We ran r2SCAN meta-GGA on intermetallic PtAu8 (I4/mmm) and found that its nearest-neighbour spacing d(Au–Au) is 2.85 Å and its distance between the nearest platinum and gold atoms is 2.86 Å.
We ran r2SCAN meta-GGA on intermetallic Sc2Ni2Pd (P4/mbm) and found that its nearest-neighbour spacing d(Ni–Ni) is 2.33 Å, its distance between the nearest scandium and nickel atoms is 2.55 Å and its distance between the nearest nickel and palladium atoms is 2.71 Å.
We ran r2SCAN meta-GGA on NaLiReF6 (sodium lithium rhenium fluoride) (P-31c) and found that its distance between the nearest rhenium and fluorine atoms is 1.96 Å, its distance between the nearest lithium and fluorine atoms is 2.03 Å and its distance between the nearest sodium and fluorine atoms is 2.30 Å.
When CeNb2VO8 (cerium niobium vanadium oxide) (Cmmm) is calculated with r2SCAN+U, the distance between the nearest niobium and oxygen atoms is 1.94 Å, the distance between the nearest vanadium and oxygen atoms is 1.99 Å and the distance between the nearest cerium and oxygen atoms is 2.29 Å.
When Lu3PSe2 (P-3m1) is calculated with r2SCAN meta-GGA, the distance between the nearest lutetium and phosphorus atoms is 2.69 Å and the distance between the nearest lutetium and selenium atoms is 2.80 Å.
We ran r2SCAN meta-GGA on SrAgZn2F8 (I-4) and found that its distance between the nearest zinc and fluorine atoms is 1.91 Å, its distance between the nearest silver and fluorine atoms is 2.24 Å and its distance between the nearest strontium and fluorine atoms is 2.40 Å.
When Mn3O(PO4)3 (P21/m) is calculated with r2SCAN+U, the distance between the nearest phosphorus and oxygen atoms is 1.50 Å and the distance between the nearest manganese and oxygen atoms is 1.85 Å.
When C26H34N4O6S2 (P-1) is calculated with r2SCAN+rVV10, the distance between the nearest carbon and sulfur atoms is 1.74 Å.